formula  symmetry  functional  result
Bi5V2O12  C2  r²SCAN+U  number of electrons in occupied 6s states per Bi atom 1.8; normalized first moment of the occupied Bi 6s projected density of states about the VBM -8.54 eV; number of electrons in occupied 6p states per Bi atom 1.2; normalized first moment of the occupied Bi 6p projected density of states about the VBM -4.31 eV; number of electrons in occupied 3d states per V atom 2.9; normalized first moment of the occupied V 3d projected density of states about the VBM -3.82 eV
CsAgHfTe2Se  P21/m  r²SCAN+rVV10  number of electrons in occupied 5p states per Cs atom 6.0; normalized first moment of the occupied Cs 5p projected density of states about the VBM -9.32 eV; number of electrons in occupied 4d states per Ag atom 9.9; normalized first moment of the occupied Ag 4d projected density of states about the VBM -4.69 eV; number of electrons in occupied 5d states per Hf atom 2.7; number of electrons in occupied 5s states per Te atom 1.8